Calculated properties

| compound | case | theory | remark | net Mo GPC at 200 °C [atoms/nm²] |
|---|---|---|---|---|
| thermal ALD of Mo on Mo(321) using MoO₂Cl₂ and NH₃ | doses: 10 Pa for 2 s then 100 Pa for 10 s, with 5 s purges | a mean-field microkinetic model on r2SCAN+rVV10//rev-vdW-DF2 (worse than guessing on published processes) | this model missed its lab check; every site acts as a step edge in the model; saturation is unsure, as dense layers rebuild the surface; no growth of Mo, with solid MoN favoured; that may be false, as this functional puts deposition too far uphill; not yet steady | 0.00 |